Computed values

CsPb5F11 (cesium lead fluoride) (Cm)
functional: r2SCAN
ΔHf: -2.6 eV per atom

CuAlO2:Li (N_Li = 10^16 cm⁻³, T_growth = 800 °C, anion share = 0.25, Cu share = 0)
functional: our DFT code (r²SCAN)
log10 of the free hole concentration p in cm⁻³: 17.34
log10 of the solid solubility limit in atoms/cm³: 18.02
dopant chemical potential relative to saturation: -0.432 eV

Si: the Si(001) surface with 1 Cl, 1 Ge and 3 H added, structure a3fd1e
functional: our DFT code (PBEsol)
energy relative to the starting structure: -3.58 eV

GaAs doped to 10^18.2 cm⁻³ with zinc, grown at 550 °C in 10^−1 bar of hydrogen with the anion chemical potential a fraction 0.4 of the way from the anion-poor to the anion-rich limit, and subsequently annealed at 475 °C
functional: VASP (PBEsol with hybrid band edges)
remark: in holes, at the solubility limit
log₁₀(doping limit/cm⁻³): 19.11

intermetallic CsLa2Bi (I4/mmm), nonmagnetic calculation
functional: PBE
ρ: 5.10 g/cm^3
crystal binding energy relative to isolated atoms: 3.36 eV per atom
total density of states (TDOS) at EF: 1.40 per eV per atom

γ-Nb4N3 (I4/mmm), (100) facet
functional: PBE
surface energy γ: 1.6 J m⁻²

Na6CdS4 (sodium cadmium sulfide) (P6_3mc), ion: Na, by: vacancy
functional: the learned potential PET-MAD (on structures that it relaxed and DFT didn't)
vacancy-mediated Na migration barrier (MLIP): 0.27 eV
ML-potential V_Na diffusion barrier E_mig for transport in all three directions: 0.28 eV

threefold O beside Sn and La in polar HfO2 at Δμ(O) = −2 eV
functional: VASP (HSE06 single points, Freysoldt)
remark: Fermi level 2 eV below the conduction edge
energy of formation: 0.543 eV

NpWO6 (neptunium tungsten oxide) (P-1)
functional: r2SCAN
total magnetic moment per atom: 0.0 μ_B/atom

MgAl6C3O4 (R3)
functional: r²SCAN+U, scaled to measurement
r2SCAN+U-derived photon energy of Mn(II) emission: 2.45 eV

PbOF (P2/c), (010) facet
functional: optB86b-vdW
surface energy γ: 0.3 J m⁻²

Tl2PtI6 (thallium platinum iodide) (P2_1/c)
functional: r²SCAN+rVV10
volume per atom: 36 Å^3/atom

HoNiC2 (holmium nickel carbide) (Amm2)
functional: r2SCAN
remark: 4f moments left out
total magnetic moment per atom: 0.0 μ_B/atom

Pt3Re/Os(0001) at −1.5% strain, 25 °C, 10000 Pa
functional: VASP (RPBE)
remark: counted from water less hydrogen
energy of adsorbed oxygen: 0.61 eV

Pd3Cu/Rh/Pt(111) at +1.5% strain
functional: our DFT code (PBE)
centre of gravity of the d band: -1.98 eV

intermetallic NiRhGa3 (P3m1)
functional: PBE
ρ: 8.14 g/cm^3
energy above the convex hull of competing phases: 40 meV per atom
crystal binding energy relative to isolated atoms: 4.13 eV per atom
total density of states (TDOS) at EF: 0.40 per eV per atom